{"formula": "InAlP2 (P-4m2) with Se on 6.25% of the P sites (1.4×10²¹ cm⁻³)", "case": "ordered alloy, periodic array of neutral dopants, at the undoped r2SCAN lattice, no spin-orbit coupling", "xc": "TASK on r2SCAN geometries", "remark": "not checked against measurements", "number of conduction-band electrons per donor": 1}
{"formula": "HfS2 (P-3m1) with 2.08% of the S sites occupied by Br (6.2×10²⁰ cm⁻³)", "case": "bulk layered compound, periodic impurities in the neutral charge state, lattice vectors from r2SCAN+rVV10 before doping, SOC off", "xc": "HSE06 on r2SCAN+rVV10 geometries", "remark": "not checked against measurements", "number of conduction-band electrons per donor": 1, "calculated host Eg without dopants [eV]": 1.855}
{"formula": "BAs (F-43m) with 3.12% of the B atoms replaced by Si (1.1×10²¹ cm⁻³)", "case": "non-SOC calculation, ordered array of neutral impurities, host at its undoped r2SCAN lattice constants", "xc": "LAK on r2SCAN geometries", "remark": "not checked against measurements", "number of conduction-band electrons per donor": 1}
{"formula": "wurtzite CdSe (P63mc) with Br on 2.78% of the Se sites (4.9×10²⁰ cm⁻³)", "case": "periodic array of neutral dopants, at the undoped r2SCAN+rVV10 lattice, no spin-orbit coupling", "xc": "DFT-r2SCAN", "remark": "not checked against measurements", "number of conduction-band electrons per donor": 1}
{"formula": "Si3Ge (P-4m2) with Te on 3.12% of the Ge sites (3.8×10²⁰ cm⁻³)", "case": "ordered alloy, periodic array of neutral dopants, at the undoped r2SCAN lattice, no spin-orbit coupling", "xc": "DFT-r2SCAN", "remark": "not checked against measurements", "number of conduction-band electrons per donor": 2}
{"formula": "F_O-doped Zn2SnO4 (P4122) at 6.25% site fraction, 3.1×10²¹ F/cm³", "case": "periodic array of neutral dopants, site beside 3 Zn and 1 Sn, at the undoped r2SCAN lattice, site symmetry 1, no SOC", "xc": "DFT-r2SCAN", "remark": "not checked against measurements; another form is close in energy, and other methods may prefer it", "number of conduction-band electrons per donor": 1}
{"formula": "Ga-doped MgZnO2 (Pmc2₁) with 3.12% of the Mg sites replaced by Ga (6.6×10²⁰ cm⁻³)", "case": "ordered alloy, periodically repeated neutral dopants, lattice constants fixed at the undoped r2SCAN values, no SOC", "xc": "LAK on r2SCAN geometries", "remark": "not checked against measurements", "number of conduction-band electrons per donor": 1}
{"formula": "P63mc phase of ZnO incorporating 2.6×10²¹ As atoms per cm³ in place of 6.25% of its Zn atoms", "case": "neutral dopants in periodic images, cell of undoped host at r2SCAN, Cs, no SOC", "xc": "LAK on r2SCAN geometries", "remark": "not checked against measurements; one dopant per cell can't show mixed charge states", "number of conduction-band electrons per donor": 1}
{"formula": "P6₃mc phase of InN with 2.78% of its indium atoms replaced by silicon (8.9×10²⁰ cm⁻³)", "case": "non-SOC calculation, ordered array of neutral impurities, host at its undoped r2SCAN lattice constants", "xc": "DFT-r2SCAN", "remark": "not checked against measurements", "number of conduction-band electrons per donor": 1}